Simulation summary

InGaZnO$_4$ quenched into the amorphous state at 270 K ps⁻¹, O atom (bonded to 3 In and 1 Zn; 2.80 Å from the defect) at interstitial H (charge -1; as H on metal; nearest metals In at 1.8 Å, Zn at 2.0 Å, Zn at 2.5 Å, Ga at 3.2 Å and Zn at 3.2 Å) | r2SCAN (remark: such values missed their lab check; a learned potential made the glass; usually not the lowest form at this charge; includes a lasting rearrangement of the glass) | C_Q(¹⁷O): -1.71 MHz | EFG tensor asymmetry: 0.71